Computed values

diamond(111), with one H on each top C atom, after adsorbing 1.1 HF per nm² (0.88 nm² cell) was studied in r²SCAN+rVV10 (remark: a rebuilt layer, which a real surface needn't reach; from a provisional projection; this coverage is unstable against its neighbours, or a lower structure was missed), where its mean F-C ICOHP for added fluorine bonded to 1 C equals -9.79 eV and its mean ICOBI per F–C bond, added F with 1 C neighbors equals 0.79.